Task: estimate the r2SCAN+rVV10 result for the (001) surface of FeZn₂ in Cmcm (6.3 Å thin film).
Answer: net magnetic moment μ 0.9 Bohr magnetons per atom

Task: estimate the r2SCAN+SOC result for Pb substituting for In in PtIn2 in Fm-3m (1 in 16).
Answer: electronic density of states near the Fermi level (within about 0.4 eV) 0.417 states/eV per atom

Task: estimate the HSE result for the point defect Cd(Cu) in TiNiCuZn in F4̄3m (1 out of 8).
Answer: ΔE_sub 0.8 eV

Task: estimate the r2SCAN+rVV10 result for Sr₂Pb₄I₅Br₇ in Pm.
Answer: heat of formation -1.6 eV per atom

Task: estimate the LDA result for NiCu3Ag3Zn in Amm2 (remark: doubtful: it includes the strain energy of another functional's geometry).
Answer: energy relative to the composition-weighted average of NiCu₆Zn and NiAg₆Zn in their P4/mmm forms 66.73 meV/atom

Task: estimate the GGA-PBEsol result for Fe₄Pd₃Ni in C2/m.
Answer: wavenumber of the lowest-lying optical phonon at the Brillouin zone centre (negative if imaginary) 57.85 cm-1

Task: estimate the rVV10 result for Hf4PtS10 in C2/m.
Answer: V/N 22 Å^3/atom

Task: estimate the r2SCAN-L result for TiAlTa₂C₄ in P2/m.
Answer: electronic density of states near the Fermi level (within about 0.4 eV) 0.222 states/eV per atom

Task: estimate the HSE result for Ta₃IrRh₂ in P4/mmm.
Answer: theoretical VBM–CBM gap 0.0 eV

Task: estimate the HSE result for Ca₂Mn₂VO₈ in C2.
Answer: theoretical VBM–CBM gap 2.6 eV

Q: What does LDA give for the (110) surface of Cs₂Al₂P₂S in C2/m (11.2 Å thin film) (remark: doubtful: it includes the strain energy of another functional's geometry)?
A: The specific surface energy is 0.5 J/m^2.

Q: What does HSE give for the (11-20) surface of InGa3P3As in R3m (5.9 Å film)?
A: The VBM depth below vacuum is 5.7 eV.

Task: estimate the HISS+SOC result for the (0001) surface of Ca₃InN₃ in P6₃/m (12.5 Å thin film).
Answer: theoretical VBM–CBM gap 2.1 eV

Q: What does r²SCAN give for Mn₆FePt in P4/mmm?
A: The electronic density of states near the Fermi level (within about 0.4 eV) is 1.276 states/eV per atom, the spin polarization ratio near the Fermi energy is 19.45 % and the maximum local spin moment is 3.062 Bohr magnetons.

Task: estimate the r2SCAN+rVV10 result for the (110) surface of CaIr₂Sn₂ in P4/nmm (6.5 Å thin film).
Answer: WF 3.9 eV

Task: estimate the r²SCAN result for the (110) surface of Mn3Fe4 in C2/m (3.8 Å film).
Answer: electronic density of states near the Fermi level (within about 0.2 eV) 0.990 states/eV per atom, spin polarization ratio near the Fermi energy -54.43 % and maximum local spin moment 3.492 Bohr magnetons

Q: What does MACE-MPA-0 (machine-learned potential) give for AgCuNiSn in Ama2?
A: The heat of formation is 0.0 eV per atom.

Task: estimate the r²SCAN result for the (110) surface of Mg₄CuO₅ in I4/mmm (6.3 Å thin film).
Answer: theoretical VBM–CBM gap 0.0 eV

Task: estimate the r²SCAN result for the point defect Ge(Al) in CuAlSTe in I2₁2₁2₁ (1 out of 8).
Answer: ΔE_sub 2.3 eV

Q: What does r²SCAN give for the point defect Pt(Y)⁰ in MgYPt₆ in P4/mmm (32 atoms per supercell, pure elements as reference)?
A: The formation energy E_f is 4.5 eV.

Task: estimate the r²SCAN result for the (101) surface of La₂Sc₄Ge₃O₂ in I4/mmm (12.6 Å thin film).
Answer: WF 2.6 eV

Q: What does r²SCAN give for the (010) surface of CsBC2F8 in P21/m (11.3 Å film)?
A: The E_vac − E_CBM is 0.6 eV.

Q: What does PET-OMAD-S (machine-learned potential) give for the point defect V(Zn)⁰ (site 3 of 4) in Hg₂Zn₄SeTe₅ in Cm (36 atoms per supercell, pure elements as reference)?
A: The formation energy E_f is 2.0 eV.

Task: estimate the MACE-MPA-0 (machine-learned potential) result for InGaAs2 in P4/mmm.
Answer: compression modulus 67 GPa

Task: estimate the r²SCAN result for BaHBr₂ in P2/m.
Answer: heat of formation -2.0 eV per atom

Task: estimate the r²SCAN result for the point defect Pt(Al)⁰ in LaPt₂Al₃ in P6/mmm (supercell of 36 atoms).
Answer: electronic density of states near the Fermi level (within about 0.4 eV) 0.505 states/eV per atom

Task: estimate the r2SCAN+SOC result for YAu in Cmcm.
Answer: electronic density of states near the Fermi level (within about 0.2 eV) 0.658 states/eV per atom and average electron speed at the Fermi level 3.545 10⁵ m/s

Task: estimate the HSE result for the point defect V(Cl)⁰ in Cs₂PtCl₄ in P4/mmm (supercell of 28 atoms).
Answer: theoretical max. energy gap near EF 2.404 eV, theoretical highest occupied to lowest unoccupied eigenvalue gap 2.404 eV, net magnetic moment of the simulation cell (spin only) 1 Bohr magnetons and maximum local spin moment 0.560 Bohr magnetons

Task: estimate the TASK result for a neutral Ga vacancy (site 3 of 6) in Ga4AsSb3 in Cm (32-atom cell).
Answer: theoretical max. energy gap near EF 0.518 eV and theoretical highest occupied to lowest unoccupied eigenvalue gap 0.000 eV
In the lab, undoped GaAs0.25Sb0.75 (alloy, F-43m) shows a band gap of 0.68 eV (polycrystal, 300 K, optical).

Task: estimate the r²SCAN result for the point defect Ge(Ca)⁰ in Ca₂RuNiGe₂ in P4̄m2 (supercell of 24 atoms).
Answer: electronic density of states near the Fermi level (within about 0.4 eV) 0.551 states/eV per atom

Q: What does MACE-MPA-0 (machine-learned potential) give for the point defect V(Cd)⁰ (site 5 of 5) in Cd₅HgSeTe₅ in P3m1 (36 atoms per supercell, pure elements as reference)?
A: The formation energy E_f is 1.9 eV.

Task: estimate the GGA-PBEsol result for the (110) surface of CrRh₄ in I4/m (12.6 Å thin film).
Answer: theoretical VBM–CBM gap 0.0 eV